[r2SCAN meta-GGA] CsIF6 (R-3), -1% biaxial strain in the (10-10) plane: E(ε) − E(0) = 0.384 meV/atom, average in-plane normal stress (+ tensile, − compressive) = -0.331 GPa
[PET-OMat-S+D3(BJ) (machine-learned potential)] stannite Cu₂ZnSiTe₄ (I4̄2m), biaxial ε∥ = -2.4%, (100) plane: E(ε) − E(0) = 6.732 meV/atom, average in-plane normal stress (+ tensile, − compressive) = -1.696 GPa
[SevenNet-l3i5 (machine-learned potential)] Cs₂OsO₂F₄ (C2/m), uniaxially strained by -1.2% along [001]: E(ε) − E(0) = 0.147 meV/atom, σ (uniaxial, tension positive) = -0.194 GPa
[vdW-DF2] GaAl₃N₂P₂ (P3m1), biaxial ε∥ = +1.5%, (0001) plane: E(ε) − E(0) = 4.473 meV/atom, average in-plane normal stress (+ tensile, − compressive) = 2.896 GPa
[PET-OMAD-S (machine-learned potential)] PtPdIn (C2/m), +5.4% shear, axes [010] and [001]: E(ε) − E(0) = 9.602 meV/atom, shear stress τ = 3.482 GPa
[PET-OMAD-S (machine-learned potential)] Mg₄Pt₃AuGa₂ (C2), biaxial ε∥ = +3%, (001) plane: E(ε) − E(0) = 13.43 meV/atom, average in-plane normal stress (+ tensile, − compressive) = 3.999 GPa
[r2SCAN meta-GGA] NaCaLuH6 (P-6), -1.5% biaxial strain in the (0001) plane, other dimensions held: E(ε) − E(0) = 1.946 meV/atom, average in-plane normal stress (+ tensile, − compressive) = -1.994 GPa
[r2SCAN meta-GGA] cubic Mg₂Si, uniaxially strained by -3.6% along [001]: E(ε) − E(0) = 10.85 meV/atom, σ (uniaxial, tension positive) = -4.608 GPa
[DFT (PBEsol)] BSi₂As (I4̄2d), biaxial ε∥ = -0.5%, (100) plane: E(ε) − E(0) = 0.558 meV/atom, average in-plane normal stress (+ tensile, − compressive) = -1.119 GPa
[DFT (PBEsol)] Pb₂MgSnSe₄ (P2/m), uniaxial ε_[010] = +2.25%, ε⊥ = 0: E(ε) − E(0) = 3.619 meV/atom, σ (uniaxial, tension positive) = 1.946 GPa
[PET-OMat-S+D3(BJ) (machine-learned potential)] orthorhombic Sb2Se3 (Pnma), -2% biaxial strain in the (100) plane: E(ε) − E(0) = 5.117 meV/atom, average in-plane normal stress (+ tensile, − compressive) = -1.623 GPa
[BLYP+D3(BJ)] CaBi₂O₆ (P3̄1m), ε_biax = +1% in the (0001) plane, all other strains zero (remark: doubtful: it relaxed to a cell whose proportions differ from the given one's by over 8%): E(ε) − E(0) = 2.407 meV/atom, average in-plane normal stress (+ tensile, − compressive) = 2.469 GPa